crystal  symmetry  case  method  result
AlInZr4N2  P-6m2, hexagonal  biaxially strained by +1% in the (0001) plane  DFT-PBEsol  mean density of states in a window of roughly ±0.2 eV centred on EF 0.373 states/eV per atom; strain-induced change in total energy 2.414 meV/atom; average of the two in-plane principal stresses (tension taken as positive) 2.609 GPa
ditantalum hydride  C2/m, monoclinic  fixed V2H cell  optB88-vdW  mean density of states in a window of roughly ±0.2 eV centred on EF 0.391 states/eV per atom; Fermi-surface average of vF 6.841 10⁵ m/s